anisotropic Eliashberg theory in PBEsol predicts that Sc<sub>3</sub>MgN (space group Pm-3m, #221) has a T<sub>c</sub> obtained by solving the anisotropic Eliashberg equations of 1.7 K.

anisotropic Eliashberg theory in PBEsol gives YCu<sub>2</sub> (space group Imma, #74) a T<sub>c</sub> obtained by solving the anisotropic Eliashberg equations of 0.1 K.

anisotropic Eliashberg theory in PBEsol gives rock-salt ScSe a T<sub>c</sub> obtained by solving the anisotropic Eliashberg equations of 7.9 K.

anisotropic Eliashberg theory in PBEsol predicts that D019 MgCd<sub>3</sub> has a T<sub>c</sub> obtained by solving the anisotropic Eliashberg equations of 0.0 K. Experiment gives it a superconducting temperature of 0.185 K (DO_19).

anisotropic Eliashberg theory in PBEsol gives YIn7 (space group Fm-3m) a T<sub>c</sub> obtained by solving the anisotropic Eliashberg equations of 1.7 K.

anisotropic Eliashberg theory in PBEsol predicts that ScTi2Al5 (space group P4/mmm) has a T<sub>c</sub> obtained by solving the anisotropic Eliashberg equations of 0.2 K.

anisotropic Eliashberg theory in PBEsol gives MoCoB2 (space group Pnma) a T<sub>c</sub> obtained by solving the anisotropic Eliashberg equations of 4.2 K.

anisotropic Eliashberg theory in PBEsol gives CaNi5Si2 (space group Immm) a T<sub>c</sub> obtained by solving the anisotropic Eliashberg equations of 0.0 K.

anisotropic Eliashberg theory in PBEsol predicts that Sc<sub>8</sub>C<sub>2</sub>N<sub>3</sub> (space group C2/m, #12) has a T<sub>c</sub> obtained by solving the anisotropic Eliashberg equations of 3.6 K.

anisotropic Eliashberg theory in PBEsol predicts that La2Au3In5 (space group Cmc21) has a T<sub>c</sub> obtained by solving the anisotropic Eliashberg equations of 0.4 K.